Calculated properties

Q: What does r2SCAN+rVV10 give for (Be, Si)-codoped w-AlN with Be on 25% and Si on 25% of cation sites (stress-free, Al24Be12Si12N48 SQS supercell, one configuration)?
A: The effective coordination number of Al is 3.9, the mean bond length around Al is 1.869 Å, the effective coordination number of Be is 3.7, the mean bond length around Be is 1.782 Å, the effective coordination number of Si is 3.9 and the mean bond length around Si is 1.754 Å.

Q: What does r2SCAN+rVV10 give for Zn/Ti co-doped rocksalt AlN with 8.33% Zn and 8.33% Ti on the cation sites (stress-free, Al40Zn4Ti4N48 SQS supercell, one configuration)?
A: The effective coordination number of Al is 5.9, the mean bond length around Al is 2.028 Å, the effective coordination number of Ti is 5.9, the mean bond length around Ti is 2.046 Å, the effective coordination number of Zn is 6.0 and the mean bond length around Zn is 2.127 Å.

Q: What does r2SCAN+rVV10 give for (Zn, Sn)-codoped w-AlN with Zn on 25% and Sn on 25% of cation sites (stress-free, Al24Zn12Sn12N48 SQS supercell, one configuration)?
A: The effective coordination number of Al is 3.9, the mean bond length around Al is 1.901 Å, the effective coordination number of Zn is 3.9, the mean bond length around Zn is 2.031 Å, the effective coordination number of Sn is 3.9 and the mean bond length around Sn is 2.052 Å.

Task: estimate the r2SCAN+rVV10 result for Mg/Ta co-doped rocksalt AlN with 25% Mg and 12.5% Ta on the cation sites (stress-free, Al30Mg12Ta6N48 SQS supercell, one configuration).
Answer: effective coordination number of Al 5.7, mean bond length around Al 2.047 Å, effective coordination number of Ta 5.7, mean bond length around Ta 2.066 Å, effective coordination number of Mg 5.9 and mean bond length around Mg 2.140 Å

Q: What does r2SCAN+rVV10 give for tetragonal HfO2 in P42/nmc with Al at 6.25% and Ti at 3.12% of the cation sites and O vacancies at 1.56% of the O sites for charge neutrality (stress-free, Hf29Al2TiO63 SQS supercell, one configuration) (remark: the tetragonal cell is distorted, and is tetragonal only on average)?
A: The effective coordination number of Al is 4.1, the mean bond length around Al is 1.795 Å, the effective coordination number of Hf is 6.6, the mean bond length around Hf is 2.129 Å, the effective coordination number of Ti is 5.1 and the mean bond length around Ti is 1.922 Å.

Q: What does r2SCAN+rVV10 give for (Mg, Ta)-codoped w-AlN with Mg on 25% and Ta on 12.5% of cation sites ((0001) thin film under +1% biaxial strain, one quasirandom Al30Mg12Ta6N48 supercell)?
A: The effective coordination number of Al is 3.9, the mean bond length around Al is 1.904 Å, the effective coordination number of Ta is 3.9, the mean bond length around Ta is 1.952 Å, the effective coordination number of Mg is 3.9 and the mean bond length around Mg is 2.052 Å.

Q: What does r2SCAN+rVV10 give for wurtzite Al0.67Sc0.33N with Mg on 6.25% of the cation sites and compensating vacancies on 2.08% of the N sites (stress-free, one quasi-random Al29Sc16Mg3N47 cell)?
A: The effective coordination number of Al is 3.9, the mean bond length around Al is 1.905 Å, the effective coordination number of Sc is 3.9, the mean bond length around Sc is 2.075 Å, the effective coordination number of Mg is 3.6 and the mean bond length around Mg is 2.038 Å.

Task: estimate the r2SCAN+rVV10 result for tetragonal ZrO2 in P42/nmc with Al at 6.25% and Ce at 3.12% of the cation sites and O vacancies at 1.56% of the O sites for charge neutrality (stress-free, Zr29Al2CeO63 SQS supercell, one configuration).
Answer: effective coordination number of Al 4.0, mean bond length around Al 1.796 Å, effective coordination number of Zr 6.5, mean bond length around Zr 2.144 Å, effective coordination number of Ce 7.2 and mean bond length around Ce 2.297 Å

Task: estimate the r2SCAN+rVV10 result for Mg-Ta co-doped h-BN-like AlN (16.7% Mg, 8.33% Ta of cation sites), constrained to be planar (lattice-matched in plane to wurtzite (0001), biaxially strained by +3%, one SQS supercell (Al36Mg8Ta4N48)).
Answer: effective coordination number of Al 4.2, mean bond length around Al 1.909 Å, effective coordination number of Mg 4.6, mean bond length around Mg 2.037 Å, effective coordination number of Ta 4.5 and mean bond length around Ta 1.980 Å

Q: What does r2SCAN+rVV10 give for Ca/Hf co-doped rocksalt AlN with 12.5% Ca and 12.5% Hf on the cation sites (stress-free, Al36Ca6Hf6N48 SQS supercell, one configuration)?
A: The effective coordination number of Al is 5.6, the mean bond length around Al is 2.057 Å, the effective coordination number of Hf is 5.8, the mean bond length around Hf is 2.161 Å, the effective coordination number of Ca is 5.8 and the mean bond length around Ca is 2.268 Å.

Task: estimate the r2SCAN+rVV10 result for Al-doped antipolar orthorhombic Pbca Hf0.5Zr0.5O2 with 6.25% Al on the cation sites and 1.56% charge-compensating O vacancies on the O sites (ε_xx = ε_yy = -3% referred to the polar phase's (111) plane, this phase's own lowest-energy orientation, one SQS realization, Hf15Zr15Al2O63).
Answer: effective coordination number of Al 5.3, mean bond length around Al 1.909 Å, effective coordination number of Hf 6.8, mean bond length around Hf 2.112 Å, effective coordination number of Zr 6.7 and mean bond length around Zr 2.123 Å

Q: What does r2SCAN+rVV10 give for Mg-Hf co-doped h-BN-like AlN (4.17% Mg, 4.17% Hf of cation sites), constrained to be planar (stress-free, Al44Mg2Hf2N48 SQS supercell, one configuration)?
A: The effective coordination number of Al is 4.7, the mean bond length around Al is 1.950 Å, the effective coordination number of Mg is 4.9, the mean bond length around Mg is 2.074 Å, the effective coordination number of Hf is 4.9 and the mean bond length around Hf is 2.072 Å.

Task: estimate the r2SCAN+rVV10 result for rock salt AlN with compensating vacancies on 4.17% of the cation sites and compensating vacancies on 4.17% of the N sites (stress-free, Al46N46 cell).
Answer: effective coordination number of Al 5.6, mean bond length around Al 2.003 Å, effective coordination number of N 5.6 and mean bond length around N 2.004 Å

Task: estimate the r2SCAN+rVV10 result for germanium-doped wurtzite AlN (18.8% of the cation sites) with 6.25% compensating cation vacancies (stress-free, Al36Ge9N48 SQS supercell, one configuration).
Answer: effective coordination number of Al 3.9, mean bond length around Al 1.885 Å, effective coordination number of Ge 3.9, mean bond length around Ge 1.856 Å, effective coordination number of N 3.7 and mean bond length around N 1.880 Å

Task: estimate the r2SCAN+rVV10 result for (Ca, Zr)-codoped w-AlN with Ca on 8.33% and Zr on 8.33% of cation sites ((0001) thin film under +1% biaxial strain, one quasirandom Al40Ca4Zr4N48 supercell).
Answer: effective coordination number of Al 3.9, mean bond length around Al 1.910 Å, effective coordination number of Ca 4.0, mean bond length around Ca 2.264 Å, effective coordination number of Zr 4.1 and mean bond length around Zr 2.078 Å

Q: What does r2SCAN+rVV10 give for layered hexagonal phase of Al0.75Sc0.25N with a gadolinium cation fraction of 8.33%, constrained to stay flat (stress-free, Al32Sc12Gd4N48 SQS supercell, one configuration)?
A: The effective coordination number of Al is 4.4, the mean bond length around Al is 1.975 Å, the effective coordination number of Gd is 4.8, the mean bond length around Gd is 2.247 Å, the effective coordination number of Sc is 4.7 and the mean bond length around Sc is 2.116 Å.

Task: estimate the r2SCAN+rVV10 result for layered hexagonal phase of AlN with a chromium cation fraction of 33.3%, constrained to stay flat (stress-free, Al32Cr16N48 SQS supercell, one configuration) (remark: an electronic state is unsure).
Answer: effective coordination number of Al 4.8, mean bond length around Al 1.953 Å, effective coordination number of Cr 4.9, mean bond length around Cr 2.011 Å, effective coordination number of N 4.8 and mean bond length around N 1.971 Å

Task: estimate the r2SCAN+rVV10 result for wurtzite Al0.75Sc0.25N with substitutional Be on 18.8% of cations, charge-compensated by N vacancies on 6.25% of the N sublattice (stress-free, Al27Sc12Be9N45 SQS supercell, one configuration).
Answer: effective coordination number of Al 3.8, mean bond length around Al 1.890 Å, effective coordination number of Be 2.9, mean bond length around Be 1.691 Å, effective coordination number of Sc 4.1 and mean bond length around Sc 2.091 Å

Task: estimate the r2SCAN+rVV10 result for layered hexagonal (held flat) Al0.83Sc0.17N with compensating vacancies on 4.17% of the cation sites and compensating vacancies on 4.17% of the N sites (stress-free, Al38Sc8N46 SQS supercell, one configuration).
Answer: effective coordination number of Al 4.4, mean bond length around Al 1.946 Å, effective coordination number of Sc 4.6, mean bond length around Sc 2.083 Å, effective coordination number of N 4.4 and mean bond length around N 1.964 Å

Q: What does r2SCAN+rVV10 give for Mg/Ti co-doped rocksalt AlN with 16.7% Mg and 16.7% Ti on the cation sites (stress-free, Al32Mg8Ti8N48 SQS supercell, one configuration)?
A: The effective coordination number of Al is 5.9, the mean bond length around Al is 2.039 Å, the effective coordination number of Ti is 5.8, the mean bond length around Ti is 2.052 Å, the effective coordination number of Mg is 5.9 and the mean bond length around Mg is 2.118 Å.

Task: estimate the r2SCAN+rVV10 result for Mg/V co-doped rocksalt AlN with 4.17% Mg and 2.08% V on the cation sites (stress-free, Al45Mg2VN48 SQS supercell, one configuration).
Answer: effective coordination number of Al 6.0, mean bond length around Al 2.019 Å, effective coordination number of V 5.7, mean bond length around V 1.974 Å, effective coordination number of Mg 6.0 and mean bond length around Mg 2.106 Å

Q: What does r2SCAN+rVV10 give for Mg-Mo co-doped h-BN-like AlN (12.5% Mg, 4.17% Mo of cation sites), constrained to be planar (stress-free, Al40Mg6Mo2N48 SQS supercell, one configuration)?
A: The effective coordination number of Al is 4.5, the mean bond length around Al is 1.945 Å, the effective coordination number of Mg is 4.8, the mean bond length around Mg is 2.072 Å, the effective coordination number of Mo is 4.4 and the mean bond length around Mo is 1.922 Å.

Task: estimate the r2SCAN+rVV10 result for tetragonal (P42/nmc) HfO2 with Al on 6.25% of the cation sites and compensating vacancies on 1.56% of the O sites (clamped to the polar phase's (111) plane at 0% biaxial strain, in its own lowest orientation, one quasi-random Hf30Al2O63 cell) (remark: the tetragonal cell is distorted, and is tetragonal only on average).
Answer: effective coordination number of Al 4.0, mean bond length around Al 1.797 Å, effective coordination number of Hf 6.5, mean bond length around Hf 2.127 Å, effective coordination number of O 3.1 and mean bond length around O 2.100 Å

Q: What does r2SCAN+rVV10 give for Al-doped tetragonal (P42/nmc) HfO2 with Al on 12.5% of cation sites and compensating vacancies on 3.12% of O sites (ε_xx = ε_yy = 0% referred to the polar phase's (001) plane, this phase's own lowest-energy orientation, one SQS realization, Hf28Al4O62) (remark: the tetragonal cell is distorted, and is tetragonal only on average)?
A: The effective coordination number of Al is 4.3, the mean bond length around Al is 1.813 Å, the effective coordination number of Hf is 6.5, the mean bond length around Hf is 2.120 Å, the effective coordination number of O is 3.1 and the mean bond length around O is 2.070 Å.